{"formula": "LuYAl₂O₆", "sg": "Imm2, #44", "case": "in the unit cell of LaYAl₂O₆", "xc": "HSE06", "theoretical band gap [eV]": 5.99}